* dichromium boride in I4/mcm, #140, -1% biaxial strain in the (001) plane: GGA-PBEsol density of electronic states g(E) within roughly 0.2 eV on either side of the Fermi level 0.830 states/eV per atom, energy relative to the unstrained structure 3.288 meV/atom, average in-plane normal stress (+ tensile, − compressive) -6.061 GPa
* ordered MnS0.25Se0.5Te0.25 in Pmm2, #25, at 2 GPa: LDA magnetic moment 2.5 μB per atom
* molybdenum(IV) oxide in Pa-3, #205, on the lattice of RuO2: r²SCAN magnetic moment 0.7 μB per atom
* In6BSb7 in R3: HISS calculated direct band gap 0.909 eV, hole effective mass (harmonic mean over directions) 0.105 m_e
* NbMoWPt2Si6 in P1, P1 order with 0% unlike pairs: r2SCAN+SOC (remark: doubtful: it includes the strain energy of another functional's geometry) ΔEf -0.3 eV atom⁻¹
* NaAu3GeTe4 in P-43m, #215: rMS-RPBEl (remark: doubtful) density of electronic states g(E) within roughly 0.2 eV on either side of the Fermi level 1.027 states/eV per atom
* Co3Al2 in P4/mmm, +1% biaxial strain in the (001) plane: rSCAN magnetic moment 0.5 μB per atom
* HfSnS2Te2 in P-3m1, #164, -1% biaxial strain in the (0001) plane: r2SCAN-L density of electronic states g(E) within roughly 0.2 eV on either side of the Fermi level 0.188 states/eV per atom